Formula; Theory; Remark; Result
TiAl3-type HfGa3; r2SCAN + Boltzmann transport with electron-phonon scattering; this method missed its lab check; "a-axis phonon-limited resistivity at 295 K 11.1 micro-ohm cm; ρ_ph along the c axis at 295 K 12.3 micro-ohm cm; phonon-limited resistivity 3/Tr(σ) at 295 K 11.4 micro-ohm cm; electron mean free path at 295 K, ρλ/ρ_ph 13.1 nm"
211 MAX phase Ta2AlC; PBEsol + Boltzmann transport; the same calculation in r2SCAN missed its lab check; "a-axis phonon-limited resistivity at 295 K 9.60 micro-ohm cm; ρ_ph along the c axis at 295 K 47.2 micro-ohm cm; orientationally averaged phonon-limited resistivity at 295 K 13.1 micro-ohm cm"